First-principles data

Crystal	Space group	Method	Elongation of the crystal's equilibrium form	Equilibrium crystal shape (ECS) flatness	Percentage of total facet area from the dominant form in the equilibrium morphology [%]	Weighted surface energy of the Wulff shape [J m-2]	5 nm particle formation energy [eV per atom]	Sphericity of the equilibrium crystal shape
BiO2Sc2	I4/mmm	r2SCAN+rVV10	1	1.127	33	1.02	-2.686	0.94